DFT results

crystal & space group & method & computed band gap [eV] \\
\hline
FeCo2Pt3 & Cmmm & r2SCAN & 0.00 \\
Sr2MgAg3Zn4 & P-4m2 & r2SCAN & 0.00 \\
Cs2URu3O12 & R-3m & HSE06 & 0.09 \\
Ba3Sr3Au4 & Amm2 & r2SCAN & 0.00 \\
ZrZnIn & P63/mmc & r2SCAN & 0.00 \\
MgHf2O5 & Cmcm & HSE06 & 6.45 \\
Pb4MnSb3O13 & Cm & HSE06 & 1.88 \\
Rb2TeI2Br4 & I4/m & HSE06 & 2.22 \\